When Ca1 Se4 Sn1 Zn1 (Aem2) is calculated with PET-MAD-S 1.6 (machine-learned potential), the B0 is 28 GPa.
When an ultrathin sheet of Hf1 Nb1 S4 (P2/m) (1L) is calculated with LDA (remark: doubtful), the average DOS within approximately ±0.2 eV of the Fermi level is 0.409 states/eV per atom.
We ran r²SCAN on Co1 Ni3 Si4 Zr2 (C222) and found that its average DOS within approximately ±0.4 eV of the Fermi level is 0.461 states/eV per atom, its near-EF spin polarization is 0.36 % and its largest single-site spin moment (m_max) is 1.034 Bohr magnetons.
When BaSrHfTiO6 (Cm) is calculated with r2SCAN0, the calculated VBM–CBM gap is 4.98 eV.